DFT results

Within RPBE on r2SCAN geometries, Ga solute in zirconium (P6_3/mmc, hexagonal) (remark: the same calculation in r2SCAN missed its lab check on differences between solutes) is found to have an equilibrium activation energy for diffusion by the vacancy mechanism, relative to its most stable site of 2.83 eV.
Within PBEsol (partly with r2SCAN force constants) + T-matrix, As on Ga's site in beta-Ga2O3 (C2/m) (octahedral Ga site, neutral) (remark: not checked against measurements) is found to have a lowest phonon scattering resonance frequency (sharp or broad) from phase-shift analysis of 5.2 THz.
Within optB88-vdW//rev-vdW-DF2, the splitting of surface-bound H2O2 into 2 surface-bound OH fragments on the (111) face of iridium already carrying 7.8 CO per square nanometer (supercell area of 1.03 nm²) (remark: the same calculation in rev-vdW-DF2 missed its lab check on clean surfaces' barriers; the layer rearranges into a higher form than its reference, and a lower one may exist; any barrier to entering the layer is left out) is found to have a transition-state energy referenced to the vapour-phase reactant of -0.35 eV.
2H-MoSe2 (P63/mmc) with a substitutional Sn_Mo density of 6.7×10²⁰ cm⁻³ (4.17% of the Mo sublattice) (bulk layered structure, periodically repeated neutral impurities, r2SCAN+rVV10 lattice of the pure host, spin-orbit coupling not included) was studied in LAK on r2SCAN+rVV10 geometries (remark: not checked against measurements), where its shift ΔE of the lowest CBM-derived majority-spin level upon doping equals -0.326 eV, its spectral weight (lowest level of the split CB edge, majority spin) equals 11 %, its shift of the second-lowest majority-spin component of the split CBM relative to the undoped CBM equals -0.091 eV, its majority-spin spectral weight of the second-lowest level of the split bottom of the conduction band equals 50 %, its doping-induced energy shift of the 3rd-lowest sublevel of the split conduction band edge, majority spin equals 0.168 eV and its spectral weight of the third-lowest level into which the conduction band edge splits, majority spin equals 17 %.
Within harmonic transition-state theory on optB88-vdW//rev-vdW-DF2, the reaction Si3H8* → SiH3SiH2SiH2* + H* on Si-terminated PtSi(011) (axes b < a < c) precovered with 3.8 CH3 per nm² (supercell area of 1.58 nm²) (remark: the same calculation in rev-vdW-DF2 missed its lab check on clean surfaces' barriers) is found to have a lg(k_fwd/s⁻¹) at 200 °C of 6.7, a lg(k_fwd/s⁻¹) at 300 °C of 7.5, a lg(k_fwd/s⁻¹) at 400 °C of 8.1 and a 300 °C reverse rate constant per site at unit coverages, log10(k/s⁻¹) of -2.5.
Within LAK on r2SCAN geometries, an O atom (bonded to 2 In and 2 Zn at 2.08 to 2.14 Å) in amorphous In-Ga-Zn oxide (In:Ga:Zn = 5:1:6) (defect-free, quenched sample 5) (remark: such values missed their lab check; a learned potential made the glass) is found to have a C_Q (e²qQ/h) of ¹⁷O of 3.67 MHz.
Within HISS + one-dimensional multiphonon theory with HSE06 coupling, a N-for-O substitution (N_O) in ferroelectric orthorhombic hafnium(IV) oxide (3-coordinate O site, mean O–Hf bond length 2.10 Å, spin-only moments 1 μB (charge +4) and 0 μB (charge +3)) (remark: it has rearranged away from the named sites; one charge is never the lowest (negative U); the repulsion is overstated; such values missed their lab check badly, and real capture can be far faster) is found to have a hole trapping cross-section at 300 K, direct multiphonon mechanism, trap charge +3 before capture of 8.7e-20 cm².
Within LAK on r2SCAN geometries, Zn2SnO4 (P4122) with 6.25% of the Zn sites occupied by In (1.5×10²¹ cm⁻³) (uncharged dopants in a regular array, each next to 6 oxygen atoms, r2SCAN lattice as before doping, point symmetry 2 at the dopant, SOC ignored) (remark: not checked against measurements; another form is close in energy, and other methods may prefer it) is found to have a height of the Fermi level above the conduction band bottom of 1.363 eV.
The Mg-F pair (Mg_Hf–F_O) in ordered Hf0.5Zr0.5O2 (Pc, monoclinic) (polar orthorhombic phase, Hf and Zr in alternate (001) planes, charge 0, spin 1/2, on the O site with 1 Hf and 2 Zr at a mean 2.11 Å, about C1 symmetry, nucleus: Hf with 7 O at 2.02 to 2.26 Å, 2.26 Å from the atom with the most spin) was studied in HSE (remark: this charge is never the stable one; the isotropic part lacks core polarization), where its ¹⁷⁷Hf principal hyperfine coupling constant (smallest in magnitude) equals -13.8 MHz, its principal component of A(¹⁷⁷Hf) with the second-largest magnitude equals -14.8 MHz and its ¹⁷⁷Hf HFC principal value A_ii (greatest in magnitude) equals -16.1 MHz.
The ligand transfer F* + BF2Cl → Cl* + BF3, which hands Cl to a top Hf atom (originally bonded to 6 F) on HfF4(100) (1.52 nm² supercell) was studied in ωB97M-V//r2SCAN+rVV10 (remark: not checked against measurements), where its energy of the most stable bound configuration located relative to reactants at infinite separation equals -1.30 eV and its energy change from the most tightly bound state found to the separated products equals 0.88 eV.
One Ne atom in amorphous GeS2 (at one cell's bottleneck, centred 2.39 Å from the nearest atom of the undisturbed glass, closest contact Ne to S 2.75 Å) was studied in rev-vdW-DF2 on r2SCAN+rVV10 geometries (remark: not checked against measurements; a learned potential made the glass; the barrier is only a lower bound for its path; the top is approximate, as no saddle converged), where its permeation activation energy E_P (maximum along the most favorable pathway through the glass, measured from the free gas) equals 0.29 eV and its diffusion activation energy E_D (maximum along the most favourable pathway through the glass, measured from the most stable site) equals 0.35 eV.
a V_S–2F complex near the a-HfO2/monolayer MoS2 interface (1.5 Å from interface 1, on the MoS2 monolayer side) was studied in r2SCAN+rVV10 (remark: one site in one model; the same calculation in HSE06 missed its lab check), where its ε(0/-1) − E_VBM (monolayer MoS2) equals 1.30 eV.
A C atom (bonded to 3 H and N; one of 4 alike) of intact adsorbed SiMe2(NMe2)2 on clean (111)-oriented Cu2O surface (coverage 0.81 × 10¹⁴ cm⁻²) was studied in HSE06 ΔSCF on r2SCAN+rVV10 geometries (remark: its lab check passed, but had no case like this; another termination may be more stable; the surface is metastable, as it has a lower form), where its C 1s BE (vs. E_vac of the adsorbate-free surface, one-point calibration to experiment) equals 290.96 eV.
Within HISS, an O vacancy defect near the polar-face SiO2/4H-SiC interface, model no. 3 (0.6 Å into the amorphous SiO2 from interface 2, the C face, (000-1), of 4H-SiC against SiO2, at a site bonded to 1 C + 1 Si, Fermi level at the VBM of 4H-SiC, against O2 molecules) (remark: one site in one model; not converged with the cell's size; not checked against measurements) is found to have a defect formation energy in charge state +2 of 4.05 eV and a defect formation energy in charge state 0 of 2.30 eV.
Within r2SCAN+rVV10, a single Cr adatom on Fe(100) (remark: this method missed its lab check on barriers; functionals disagree on its spin) is found to have an adatom migration barrier for hopping in the most favorable direction of 0.508 eV and an E_a (exchange mechanism, adatom with surface atom) of 0.884 eV.
the reaction Mo(CO)5* → Mo(CO)4* + CO* on Si-terminated Mo5Si3(110) was studied in r2SCAN+rVV10//rev-vdW-DF2 (remark: this method puts whole depositions too far uphill; a ligand is bound by another atom than usual), where its reaction energy with each species adsorbed separately equals -0.90 eV.